Simulation summary

compound & symmetry & system & method & remark & result \\
\hline
Ge$_{2}$Si$_{2}$C & Imm2 & - & HSE06 hybrid DFT & - & electronic density of states near the Fermi level (within about 0.2 eV) 0.033 states/eV per atom \\
Cu$_{2}$GaTiS$_{4}$ & I-4 & - & GGA-PBEsol & - & electronic density of states near the Fermi level (within about 0.2 eV) 0.358 states/eV per atom; spin polarisation in the vicinity of the Fermi level 90.78 %; maximum spin magnetic moment on a single atom 0.754 μ_B \\
Ni$_{4}$In$_{3}$Sn$_{2}$Sb & P3m1 & -3.6% biaxial strain in (0001), no Poisson relaxation & r2SCAN meta-GGA & - & electronic density of states near the Fermi level (within about 0.2 eV) 0.333 states/eV per atom; strain energy 39.24 meV/atom; average in-plane normal stress (+ tensile, − compressive) -11.44 GPa \\
SnNi2AuIn2 & Cmmm & - & TPSS & - & electronic density of states near the Fermi level (within about 0.2 eV) 0.504 states/eV per atom \\
Mn2Au4Cu3 & C2/m & - & DFT-LDA & - & electronic density of states near the Fermi level (within about 0.2 eV) 0.368 states/eV per atom; spin polarisation in the vicinity of the Fermi level -14.52 %; maximum spin magnetic moment on a single atom 3.689 μ_B \\
CsCl-type VRu & - & - & GGA-PBEsol & - & electronic density of states near the Fermi level (within about 0.2 eV) 1.593 states/eV per atom; ⟨v$_{F}$⟩ 3.049 10⁵ m/s; Voigt–Reuss–Hill shear modulus 88.45 GPa; Young's modulus (Voigt–Reuss–Hill average) 239.8 GPa; elastic constant C$_{11}$ 361.6 GPa; elastic constant C$_{12}$ 234.9 GPa \\
Mn$_{6}$Cu$_{2}$In & Immm & - & GGA-PBEsol & not the ground state; doubtful & electronic density of states near the Fermi level (within about 0.2 eV) 0.790 states/eV per atom; Voigt–Reuss–Hill shear modulus 97.19 GPa; Young's modulus (Voigt–Reuss–Hill average) 253.2 GPa; polycrystalline Poisson's ratio ν (Hill average) 0.302; longitudinal sound velocity v$_{l}$ (polycrystalline) 6.159 km/s; v$_{t}$ (polycrystal) 3.278 km/s \\
BaNiGa$_{2}$ & Cmcm & [001]–[010] shear strain: +1.12% & r2SCAN meta-GGA & - & electronic density of states near the Fermi level (within about 0.2 eV) 0.563 states/eV per atom; strain energy 0.203 meV/atom; stress in shear 0.268 GPa \\